Computed values

the lutetium iron silicide LuFeSi (P-62m, #189) was studied in PET-OMat-S (machine-learned potential), where its compression modulus equals 113 GPa.
Rb3KCa2Pb2 (Pm) was studied in r2SCAN meta-GGA, where its theoretical density equals 3.148 g/cm³, its mean NN distance equals 3.545 Å, its a equals 7.503 Å, its cell parameter along the b axis equals 7.473 Å, its c-axis length equals 7.600 Å and its β (conventional cell) equals 102.0 °.
Within HSE12s, CrTa4NbB6 (P2/m) is found to have an electronic density of states near the Fermi level (within about 0.4 eV) of 0.207 states/eV per atom.
Within r2SCAN meta-GGA, In4PSb3 (R3m, #160) (under uniaxial strain of -2.25% in the [0001] direction) is found to have a volume per atom of 32.4 Å3/atom.